Simulation summary

We ran DFT (PBEsol) on BiSrO₃ [R3, No. 146] and found that its static permittivity is 18.6.

When InYLi₂SeS₃ [Pm, No. 6] is calculated with DFT (PBEsol) (remark: doubtful), the static permittivity is 23.1.

We ran r²SCAN+D3(BJ) on Ac₂SeSBr₂ [P4̄m2, No. 115] ((001)-plane biaxial strain: +1.5%) and found that its static permittivity is 12.5.

When Na2InGaS4 [I-4] (on the lattice of Na2InGaSe4) is calculated with r2SCAN meta-GGA, the static permittivity is 10.1.

When ScLuNa₂SeS₃ [Pm, No. 6] is calculated with DFT (PBEsol), the static permittivity is 15.2.

We ran r2SCAN meta-GGA on Zn₃PbSe₂Te₂ [Amm2, No. 38] and found that its static permittivity is 16.6.

When ordered In₀.₄Al₀.₆As₀.₆P₀.₄ [R3m, No. 160] (at a pressure of 3 GPa) is calculated with DFT (PBEsol), the static permittivity is 12.1.

We ran DFT (PBEsol) on BiO₂ [C2/c, No. 15] and found that its static permittivity is 30.3.

We ran r2SCAN meta-GGA on SnC [P4₂/mnm, No. 136] (-0.5% strain applied along the [001] axis) (remark: doubtful) and found that its static permittivity is 12.4.

We ran DFT (PBEsol) on MgB₂GeO₆ [R3̄, No. 148] and found that its static permittivity is 8.7.

We ran r2SCAN meta-GGA on CdZn5SSe5 [Pm] (on the lattice of MgZn5SSe5) and found that its static permittivity is 9.3.

We ran r2SCAN meta-GGA on LiHSe [Cc] and found that its static permittivity is 5.1.

When Al₂SrS₄ [I422, No. 97] ((110)-plane biaxial strain: +1.6%) is calculated with DFT (PBEsol), the static permittivity is 9.7.

When unstrained SiC (3C and 6H) is measured, the static permittivity is 9.7. We ran r2SCAN meta-GGA on 27R-SiC [R3m] (-1.6% biaxial strain in the (0001) plane) and found that its static permittivity is 9.8.

When RhLiNa₂H₆ [P3̄m1, No. 164] is calculated with r²SCAN+D3(BJ)-ATM, the static permittivity is 6.3.

We ran r²SCAN+D3(BJ)-ATM on ScFrSe₂ [R3̄m, No. 166] and found that its static permittivity is 14.4.